DFT results

With r2SCAN+rVV10, we obtain for a (11-1) slab of triclinic BaBr4 (space group P-1) a surface energy of 0.2 J/m².
With r²SCAN, we obtain for a (101) slab of orthorhombic NdPd2Si (space group Pnma) a work function of 2.9 eV.
Calculations on ZnGa3ON3 (space group Pmn21) with HSE yield a computed band gap of 2.8 eV.
Calculations on a (331) slab of pyrochlore Bi2Sn2O7 (space group Fd-3m) with r²SCAN (remark: may be polar) yield a surface energy of 1.1 J/m².
With r2SCAN+rVV10, we obtain for tetragonal Mg4AuIn2 (space group I4/mmm) a magnetic moment of 0.0 μB per atom.
With HSE, we obtain for trigonal La2O2Se (space group P-3m1) a magnetic moment of 0.0 μB per atom.
Calculations on tetragonal KIn4 (space group I4/mmm) with r2SCAN+rVV10 yield a density of 5.66 g/cm³, an energy above competing phases of -42 meV/atom, a cohesive energy of 2.54 eV/atom and a states at Fermi level of 0.23 per eV per atom.
With r2SCAN+rVV10, with faces that a learned potential relaxed and DFT didn't, we obtain for triclinic AgAu3In4Te8 (space group P1) a formation energy of a 5 nm particle, from slabs that a learned potential relaxed and DFT didn't of -0.164 eV per atom.
With r2SCAN+rVV10, we obtain for tetragonal AcC2 (space group I4/mmm) a formation energy of -0.3 eV per atom.
Calculations on triclinic Bi6Ti3WO18 (space group P1) with r²SCAN yield a bulk modulus of 72 GPa.
Calculations on a (01-18) slab of rhombohedral Sb8S3 (space group R-3m) with r2SCAN+rVV10 (remark: perhaps lowered by a distortion) yield a surface energy of 0.5 J/m².
With r²SCAN, we obtain for orthorhombic VAl (space group Cmmm) a bulk modulus of 113 GPa.
With r2SCAN+D4, we obtain for rhombohedral HoB (space group R-3m) an exfoliation energy of 123.15 meV/Å².
Calculations on monoclinic BaBi2O4 (space group C2/m) with G₀W₀@r2SCAN yield a computed band gap by G0W0 of 4.18 eV.
With r2SCAN+rVV10, we obtain for (NO2)8Ir(AsF6)7F6 (space group P-1) a volume of 12 Å³ per atom.
Calculations on rhombohedral LiUO3 (space group R3c) with r2SCAN+U yield a formation energy of -3.2 eV per atom. Experiment gives it a formation enthalpy of -1522.3 kJ/mol, or -3.1555 eV/atom (298.15 K).